Computed values

BiGeRuO7 (P1) | r2SCAN+rVV10 | formation energy per atom: -1.30 eV/atom
NbVN2 (P63/mmc) | PBEsol | formation energy per atom: -1.20 eV/atom
Ti2TcO6 (Pm) | r2SCAN | formation energy per atom: -2.76 eV/atom
CaTi5Ag (C2/m) | r2SCAN | formation energy per atom: -0.02 eV/atom
CdAlGeAs3 (I-4) | r2SCAN+rVV10 | formation energy per atom: -0.28 eV/atom
Cu3Nb2N3S (P1) | r2SCAN+rVV10 | formation energy per atom: -0.65 eV/atom
RuSi3 (P-1) | r2SCAN | formation energy per atom: -0.29 eV/atom
Ca2C (Fm-3m) | r2SCAN | formation energy per atom: 0.23 eV/atom